Relaxed structures from a DFT study of CoCp2 adsorbed on bare θ-TaN(0001), ending in Ta

They can include metastable forms and reference structures, such as a clean host or a free molecule. Learned potentials proposed many of the starting structures, and made any amorphous part.

A slab (C10CoH10N36Ta48, net moment 4.7 μB), relaxed in r2SCAN+rVV10 with the first 36 atoms held:
105
Lattice="10.1499 0 0 -5.0749 8.79 0 0 0 30" pbc="T T F"
Ta 0 0 5
Ta 5.075 0 5
Ta 2.537 1.465 5
Ta 7.612 1.465 5
Ta 0 2.93 5
Ta 5.075 2.93 5
Ta -2.537 4.395 5
Ta 2.537 4.395 5
Ta 0 5.86 5
Ta 5.075 5.86 5
Ta -2.537 7.325 5
Ta 2.537 7.325 5
N 3.383 0 6.44
N 8.458 0 6.44
N 0.846 1.465 6.44
N 5.921 1.465 6.44
N -1.692 2.93 6.44
N 3.383 2.93 6.44
N 0.846 4.395 6.44
N 5.921 4.395 6.44
N -1.692 5.86 6.44
N 3.383 5.86 6.44
N -4.229 7.325 6.44
N 0.846 7.325 6.44
Ta 0 0 7.88
Ta 5.075 0 7.88
Ta 2.537 1.465 7.88
Ta 7.612 1.465 7.88
Ta 0 2.93 7.88
Ta 5.075 2.93 7.88
Ta -2.537 4.395 7.88
Ta 2.537 4.395 7.88
Ta 0 5.86 7.88
Ta 5.075 5.86 7.88
Ta -2.537 7.325 7.88
Ta 2.537 7.325 7.88
N 8.456 0.002 9.321
N 0.844 1.466 9.318
N 5.921 1.469 9.325
N 3.386 2.932 9.325
N 8.453 2.933 9.329
N 0.849 4.394 9.321
N 5.921 4.396 9.337
N -1.696 5.853 9.326
N 3.388 5.857 9.328
N 0.847 7.324 9.318
N 5.916 7.318 9.325
N -1.692 8.789 9.315
Ta 5.075 -0.001 10.752
Ta 2.537 1.465 10.751
Ta 7.606 1.471 10.773
Ta 0 2.935 10.761
Ta 5.076 2.932 10.783
Ta 2.546 4.392 10.773
Ta 7.607 4.393 10.795
Ta -0.001 5.857 10.757
Ta 5.076 5.854 10.794
Ta -2.54 7.32 10.755
Ta 2.542 7.328 10.761
Ta 5.073 8.788 10.757
N -1.696 8.783 12.146
N 8.456 0.013 12.177
N 0.835 1.468 12.163
N 5.914 1.451 12.196
N -1.691 2.932 12.212
N 3.374 2.917 12.195
N 0.858 4.399 12.177
N 5.927 4.406 12.248
N -1.687 5.855 12.185
N 3.384 5.861 12.212
N 0.854 7.317 12.163
N 5.914 7.327 12.185
Ta -0.021 0.045 13.612
Ta 2.502 1.422 13.611
Ta 0 2.927 13.627
Ta 0.05 5.864 13.612
Ta -2.531 7.335 13.619
Ta 2.535 7.324 13.627
Ta -0.019 8.738 13.611
Ta 7.658 1.458 13.651
Ta 5.042 2.873 13.668
Ta 2.509 4.43 13.651
Ta -2.508 4.41 13.771
Ta 5.073 5.893 13.771
C 5.089 1.424 15.425
C 3.759 2.193 15.424
C -3.195 6.185 15.399
H 4.888 0.316 15.632
H 2.9 1.465 15.631
H -2.625 7.173 15.644
H -1.539 4.656 15.859
H 4.8 6.854 15.851
Co 5.723 4.055 16.032
C -2.573 4.993 16.078
C 5.609 6.128 16.074
C 5.881 2.051 16.517
C 3.906 3.193 16.515
H 6.833 1.646 16.847
H 3.081 3.817 16.844
C 5.004 2.814 17.343
C 6.995 4.847 17.38
C 5.769 5.555 17.378
H 7.401 4.257 18.19
H 5.053 5.613 18.185
H 5.166 3.097 18.374

A slab (C10CoH10N36Ta48, net moment 3.7 μB), relaxed in r2SCAN+rVV10 with the first 36 atoms held:
105
Lattice="10.1499 0 0 -5.0749 8.79 0 0 0 30" pbc="T T F"
Ta 0 0 5
Ta 5.075 0 5
Ta 2.537 1.465 5
Ta 7.612 1.465 5
Ta 0 2.93 5
Ta 5.075 2.93 5
Ta -2.537 4.395 5
Ta 2.537 4.395 5
Ta 0 5.86 5
Ta 5.075 5.86 5
Ta -2.537 7.325 5
Ta 2.537 7.325 5
N 3.383 0 6.44
N 8.458 0 6.44
N 0.846 1.465 6.44
N 5.921 1.465 6.44
N -1.692 2.93 6.44
N 3.383 2.93 6.44
N 0.846 4.395 6.44
N 5.921 4.395 6.44
N -1.692 5.86 6.44
N 3.383 5.86 6.44
N -4.229 7.325 6.44
N 0.846 7.325 6.44
Ta 0 0 7.88
Ta 5.075 0 7.88
Ta 2.537 1.465 7.88
Ta 7.612 1.465 7.88
Ta 0 2.93 7.88
Ta 5.075 2.93 7.88
Ta -2.537 4.395 7.88
Ta 2.537 4.395 7.88
Ta 0 5.86 7.88
Ta 5.075 5.86 7.88
Ta -2.537 7.325 7.88
Ta 2.537 7.325 7.88
N 3.385 0.004 9.332
N 8.456 0.004 9.32
N 0.852 1.464 9.325
N 5.915 1.464 9.333
N 3.385 2.925 9.333
N 8.456 2.928 9.323
N 0.85 4.395 9.32
N 5.918 4.389 9.329
N -1.693 5.859 9.318
N 3.382 5.857 9.323
N 0.842 7.33 9.325
N 5.92 7.323 9.318
Ta 0.003 0.002 10.755
Ta 5.072 -0.001 10.789
Ta 2.539 1.462 10.789
Ta 7.604 1.467 10.77
Ta 0.004 2.931 10.758
Ta 5.073 2.926 10.794
Ta 2.544 4.388 10.77
Ta 7.61 4.393 10.761
Ta 0.001 5.863 10.756
Ta 5.075 5.857 10.76
Ta -2.536 7.327 10.757
Ta 2.536 7.329 10.758
N 8.454 0.015 12.176
N 5.915 1.443 12.22
N 0.836 1.463 12.182
N -1.682 2.925 12.167
N 3.368 2.913 12.22
N 0.862 4.399 12.177
N 5.923 4.398 12.208
N -1.688 5.858 12.161
N 3.374 5.865 12.168
N 0.85 7.315 12.182
N 5.918 7.326 12.161
N -1.692 8.789 12.225
Ta 10.109 0.015 13.603
Ta 7.64 1.452 13.649
Ta 0.011 2.924 13.618
Ta -2.46 4.376 13.635
Ta 0.034 5.832 13.604
Ta 5.02 5.917 13.635
Ta -2.579 7.253 13.615
Ta 2.529 7.33 13.618
Ta 5.1 2.968 13.699
Ta 2.514 4.412 13.651
Ta 2.525 1.453 13.759
Ta -0.003 8.773 13.759
C -1.857 8.506 15.33
C 6.437 3.793 15.481
C 5.141 4.541 15.483
H -2.424 7.52 15.611
H 7.323 4.495 15.661
H 5.309 5.659 15.661
H 1.561 1.247 15.808
H 0.299 7.839 15.801
C 2.597 0.911 16.026
Co 4.459 1.868 16.03
C -0.51 8.567 16.022
C 6.283 2.747 16.525
C 4.316 3.888 16.53
H 7.109 2.115 16.834
H 3.358 4.29 16.843
C 4.392 0.33 17.332
C 3.165 1.037 17.334
C 5.168 3.087 17.351
H 5.098 0.252 18.146
H 2.745 1.607 18.15
H 5.004 2.801 18.38

A slab (C10CoH10N36Ta48), relaxed in rev-vdW-DF2 with the first 36 atoms held:
105
Lattice="10.1844 0 0 -5.0922 8.8199 0 0 0 30.102" pbc="T T F"
Ta 0 0 5.017
Ta 5.092 0 5.017
Ta 2.546 1.47 5.017
Ta 7.638 1.47 5.017
Ta 0 2.94 5.017
Ta 5.092 2.94 5.017
Ta -2.546 4.41 5.017
Ta 2.546 4.41 5.017
Ta 0 5.88 5.017
Ta 5.092 5.88 5.017
Ta -2.546 7.35 5.017
Ta 2.546 7.35 5.017
N 3.394 0 6.462
N 8.487 0 6.462
N 0.849 1.47 6.462
N 5.941 1.47 6.462
N -1.698 2.94 6.462
N 3.395 2.94 6.462
N 0.849 4.41 6.462
N 5.941 4.41 6.462
N -1.698 5.88 6.462
N 3.394 5.88 6.462
N -4.243 7.35 6.462
N 0.849 7.35 6.462
Ta 0 0 7.907
Ta 5.092 0 7.907
Ta 2.546 1.47 7.907
Ta 7.638 1.47 7.907
Ta 0 2.94 7.907
Ta 5.092 2.94 7.907
Ta -2.546 4.41 7.907
Ta 2.546 4.41 7.907
Ta 0 5.88 7.907
Ta 5.092 5.88 7.907
Ta -2.546 7.35 7.907
Ta 2.546 7.35 7.907
N 3.395 0 9.357
N 0.845 1.468 9.356
N 5.941 1.469 9.357
N -1.696 2.939 9.355
N 3.394 2.94 9.357
N 0.847 4.411 9.356
N 5.942 4.409 9.357
N -1.696 5.883 9.355
N 3.394 5.88 9.357
N -4.243 7.348 9.357
N 0.849 7.352 9.359
N 3.395 8.818 9.357
Ta 5.092 0.001 10.808
Ta 2.54 1.472 10.797
Ta 7.642 1.466 10.803
Ta -0.002 2.941 10.802
Ta 5.093 2.941 10.803
Ta -2.542 4.413 10.798
Ta 2.543 4.409 10.801
Ta 0 5.883 10.807
Ta 5.093 5.877 10.804
Ta 2.549 7.349 10.803
Ta -2.546 7.351 10.807
Ta 5.09 8.815 10.798
N 3.396 0.015 12.229
N 0.836 1.472 12.225
N 5.955 1.462 12.225
N -1.691 2.936 12.233
N 3.39 2.937 12.24
N 0.846 4.407 12.239
N 5.948 4.415 12.224
N -1.694 5.878 12.229
N 3.403 5.868 12.229
N 5.935 7.327 12.246
N 0.842 7.368 12.246
N 3.4 8.813 12.237
Ta 0.001 0.002 13.726
Ta 5.077 0.045 13.699
Ta 2.53 1.459 13.7
Ta 7.639 1.491 13.689
Ta -0.011 2.944 13.69
Ta 5.107 2.917 13.699
Ta -2.517 4.407 13.666
Ta 2.563 4.429 13.71
Ta 5.097 5.846 13.691
Ta 0.009 5.891 13.697
Ta -2.557 7.326 13.695
Ta 2.529 7.379 13.738
C 0.889 1.439 15.409
Co 3.505 2.911 15.49
C 3.382 5.961 15.464
C 1.17 5.046 15.593
C 1.106 6.605 15.617
C -3.771 7.922 15.614
C -2.397 8.672 15.579
C 0.255 0.133 15.837
H 0.337 2.315 15.842
C 2.502 7.131 15.843
C 2.377 1.315 15.906
C 2.641 4.696 15.918
H 4.42 5.986 15.88
H 0.46 4.497 16.225
H -1.58 8.296 16.215
H -3.852 7.033 16.25
H 0.351 7.089 16.254
H 9.831 0.104 16.744
H 2.723 7.715 16.738
H 2.455 1.539 16.99
H 2.781 4.49 17

A slab (C10CoH10N36Ta48, net moment 1.2 μB), relaxed in vdW-DF2 with the first 36 atoms held:
105
Lattice="10.427 0 0 -5.2135 9.03 0 0 0 30.819" pbc="T T F"
Ta 0 0 5.137
Ta 5.214 0 5.137
Ta 2.606 1.505 5.137
Ta 7.82 1.505 5.137
Ta 0 3.01 5.137
Ta 5.214 3.01 5.137
Ta -2.606 4.515 5.137
Ta 2.606 4.515 5.137
Ta 0 6.02 5.137
Ta 5.213 6.02 5.137
Ta -2.606 7.525 5.137
Ta 2.606 7.525 5.137
N 3.475 0 6.616
N 8.689 0 6.616
N 0.869 1.505 6.616
N 6.083 1.505 6.616
N -1.738 3.01 6.616
N 3.475 3.01 6.616
N 0.869 4.515 6.616
N 6.083 4.515 6.616
N -1.738 6.02 6.616
N 3.475 6.02 6.616
N -4.345 7.525 6.616
N 0.869 7.525 6.616
Ta 0 0 8.095
Ta 5.214 0 8.095
Ta 2.606 1.505 8.095
Ta 7.82 1.505 8.095
Ta 0 3.01 8.095
Ta 5.214 3.01 8.095
Ta -2.606 4.515 8.095
Ta 2.606 4.515 8.095
Ta 0 6.02 8.095
Ta 5.213 6.02 8.095
Ta -2.606 7.525 8.095
Ta 2.606 7.525 8.095
N 3.474 0 9.579
N 0.867 1.503 9.578
N 6.082 1.504 9.576
N -1.736 3.01 9.575
N 3.473 3.01 9.58
N 0.868 4.516 9.579
N 6.083 4.515 9.577
N -1.736 6.023 9.579
N 3.474 6.018 9.579
N -4.344 7.523 9.579
N 0.869 7.525 9.58
N 3.475 9.027 9.577
Ta 5.212 0.001 11.061
Ta 2.599 1.507 11.06
Ta 7.824 1.501 11.055
Ta 0 3.01 11.06
Ta 5.212 3.013 11.058
Ta -2.604 4.521 11.054
Ta 2.601 4.513 11.064
Ta 0.001 6.023 11.069
Ta 5.213 6.017 11.062
Ta -2.607 7.528 11.07
Ta 2.609 7.521 11.061
Ta 5.21 9.025 11.057
N 3.476 0.019 12.515
N 0.854 1.503 12.512
N 6.094 1.504 12.496
N -1.73 3.009 12.511
N 3.465 3.004 12.538
N 0.863 4.511 12.531
N 6.085 4.524 12.505
N -1.735 6.024 12.521
N 3.479 6.002 12.518
N 0.866 7.539 12.528
N 6.078 7.503 12.535
N 3.478 9.016 12.518
Ta 5.216 0.048 14.001
Ta 7.809 1.534 14.006
Ta -0.028 2.998 14.009
Ta 5.242 2.995 14.02
Ta -2.577 4.523 13.992
Ta 0.008 6.026 14.044
Ta 5.215 5.988 14.011
Ta -2.622 7.504 14.047
Ta 10.408 0.002 14.06
Ta 2.6 1.484 14.06
Ta 2.628 4.519 14.06
Ta 2.589 7.556 14.079
C 0.872 1.439 15.864
Co 3.562 2.971 15.871
C 3.438 6.116 15.907
C 1.206 5.219 16.027
C 1.142 6.761 16.043
C -3.91 8.119 16.04
C -2.556 8.858 16.036
C 0.212 0.116 16.206
C 2.545 7.295 16.223
C 2.358 1.303 16.313
H 0.342 2.309 16.291
C 2.676 4.845 16.318
H 4.453 6.156 16.328
H 0.491 4.671 16.634
H -4.01 7.225 16.646
H -1.745 8.466 16.648
H 0.388 7.251 16.655
H 9.976 0.056 17.062
H 2.767 7.939 17.066
H 2.506 1.585 17.366
H 2.829 4.582 17.376
